Computed values

dicobalt silicide (Co2Si) (space group Pnma, #62), cobalt-site lithium (LiCo) (site 1 of 2), site fraction 1/16 by PBEsol => density of states within about 0.4 eV of the Fermi level 0.926 states/eV per atom, spin polarisation near the Fermi level -6.23 %, net spin moment of the cell 2.609 μB, largest spin moment on one atom 0.487 μB
IrRh2Zn (space group I4/mmm, #139), iridium-site platinum (PtIr), site fraction 1/8 by LDA => density of states within about 0.4 eV of the Fermi level 0.830 states/eV per atom
HfSnS3Te (space group Cm, #8), neutral tin antisite on the sulfur site (SnS) (site 2 of 6), 24 atoms per supercell by r2SCAN (remark: doubtful: the average over energy may be far from the value at the Fermi level itself, and can even change the other way) => density of states within about 0.4 eV of the Fermi level 0.141 states/eV per atom
Hf2Zr2CN (space group Cmmm), O substituting for N, 1 in 4 by HSE06 => density of states within about 0.4 eV of the Fermi level 0.369 states/eV per atom
YbRu2P2 (space group I4/mmm, #139), neutral missing phosphorus atom (VP), 25 atoms per supercell by PBEsol (remark: doubtful: the average over energy may be far from the value at the Fermi level itself, and can even change the other way) => density of states within about 0.4 eV of the Fermi level 2.578 states/eV per atom
WMoRu3Co3 (space group P-6m2, #187) by SG4 => density of states within about 0.4 eV of the Fermi level 0.958 states/eV per atom
BaAuGe (space group P213, #198), gold-site indium (InAu), site fraction 1/8 by PBEsol => density of states within about 0.4 eV of the Fermi level 0.485 states/eV per atom
Sc2RuZn4 (space group P4/nmm, #129) by PBEsol => density of states within about 0.4 eV of the Fermi level 0.286 states/eV per atom
ordered Ge0.4Si0.6C (space group Imm2, #44), neutral missing silicon atom (VSi) (site 1 of 3), 50 atoms per supercell by PBEsol => density of states within about 0.4 eV of the Fermi level 0.172 states/eV per atom
ordered LaPd2Ge1.5Si0.5 (space group P-4m2, #115), neutral missing germanium atom (VGe) (5-fold site), 30 atoms per supercell by HSE12s => density of states within about 0.4 eV of the Fermi level 0.432 states/eV per atom
Hf2Ti2Al3 (space group Cmmm, #65), neutral missing aluminum atom (VAl), 28 atoms per supercell by PBEsol => density of states within about 0.4 eV of the Fermi level 0.682 states/eV per atom
BaCuGa3 (space group I4mm, #107), neutral oxygen at an interstitial site (O_i), 25 atoms per supercell by r²SCAN+D3(BJ)-ATM => density of states within about 0.4 eV of the Fermi level 0.395 states/eV per atom
Mg3La4Y (space group P4/mmm) by HSE12s => density of states within about 0.4 eV of the Fermi level 1.026 states/eV per atom
Ta8CuN9 (space group R3m, #160), dopant pair: middle by HSE06 => density of states within about 0.4 eV of the Fermi level 0.190 states/eV per atom
Co3GaAl3 (space group R-3m, #166), gallium-site zinc (ZnGa), site fraction 1/4 by HSE06 => density of states within about 0.4 eV of the Fermi level 0.270 states/eV per atom, spin polarisation near the Fermi level 21.75 %, net spin moment of the cell 4.978 μB, largest spin moment on one atom 0.641 μB
SnSbAs2 (space group R3m, #160), tin-site lead (PbSn), site fraction 1/7 by vdW-DF2 (remark: doubtful: it relaxed to a cell whose proportions differ from the given one's by over 8%) => density of states within about 0.4 eV of the Fermi level 0.562 states/eV per atom